Within r2SCAN shifted to the HSE06 gap, sodium magnesium phosphate (NaMgPO4) (space group Pnma, #62) is found to have a threshold energy for direct absorption of 1 per micrometer of 8.02 eV, a calculated absorption edge offset above Eg of 1.10 eV, a threshold energy for direct absorption of 10 per micrometer of 8.53 eV, an α at 589 nm (direct transitions only) of 0.00 per μm and an ideal PCE at 0.5 μm absorber thickness (direct transitions only) of 0.0 %.